Calculated properties

stack of monoclinic HfO2(010) between TiN(001) electrodes, IF1 by LAK (remark: one small model of the interface; the same calculation in HSE06 failed its lab check) => electron barrier from the Fermi level to the oxide's CBM 0.82 eV
O-enriched TaN(001)/a-SiO2/TaN(001) stack (+4.0 O/nm²), IF1 by HSE06 (remark: one small model of the interface; this method failed its lab check) => electron barrier from the Fermi level to the oxide's CBM 3.34 eV
O-enriched TaN(001)/a-HfO2/TaN(001) stack (+4.8 O/nm²), IF1 by HSE06 (remark: one small model of the interface; this method failed its lab check) => electron barrier from the Fermi level to the oxide's CBM 1.71 eV
O-enriched TaN(001)/a-Al2O3/TaN(001) stack (+4.8 O/nm²), IF1 by PBEsol (remark: one small model of the interface; the same calculation in HSE06 failed its lab check) => electron barrier from the Fermi level to the oxide's CBM 0.76 eV
Mo(110)/a-Al2O3/Mo(110) stack, IF1 by LAK (remark: one small model of the interface; the same calculation in HSE06 failed its lab check) => electron barrier from the Fermi level to the oxide's CBM 1.63 eV
stack of monoclinic HfO2(010) between W(110) electrodes, IF1 by PBEsol (remark: one small model of the interface; the same calculation in HSE06 failed its lab check) => electron barrier from the Fermi level to the oxide's CBM 0.79 eV
O-enriched TiN(001)/a-ZrO2/TiN(001) stack (+5.2 O/nm²), IF1 by LAK (remark: one small model of the interface; the same calculation in HSE06 failed its lab check) => electron barrier from the Fermi level to the oxide's CBM 1.77 eV